Computed values

CoFe3NiPd in Amm2, No. 38, +1.5% [001] uniaxial strain; DFT-PBE; density of electronic states g(E) within roughly 0.2 eV on either side of the Fermi level 0.821 states/eV per atom; spin polarisation in the vicinity of the Fermi level -65.41 %; largest local magnetic moment (spin contribution) 2.772 μ_B
HfS4V, free-standing 2D crystal, +4% equibiaxial in-plane strain; DFT-PBE; density of electronic states g(E) within roughly 0.2 eV on either side of the Fermi level 0.593 states/eV per atom; spin polarisation in the vicinity of the Fermi level 99.35 %; largest local magnetic moment (spin contribution) 1.114 μ_B; strain energy 27.75 meV per atom; mean in-plane stress (σxx + σyy)/2 (negative in compression) 2.997 N/m